{"compound": "near-interface S vacancy complexed with 2 H atoms at a-HfO₂/monolayer MoS₂", "system": "z = 1.5 Å into the MoS₂ monolayer, with z = 0 at interface 1", "method": "HSE06+D3(BJ)", "remark": "one site in one model; one charge is only metastable; its depth differs with its charge; this method missed its lab check", "energy separation from the monolayer MoS₂ VBM up to the (0/-1) transition level [eV]": 2.42, "energy separation from the monolayer MoS₂ VBM up to the (-1/-2) transition level [eV]": 2.62}